| Compound | Symmetry | Theory | Mean atomic volume [Å^3/atom] |
|---|---|---|---|
| Hg4SSe3 | #25 | HSE | 29 |
| Nb3VPt4Si4 | #6 | r²SCAN | 15 |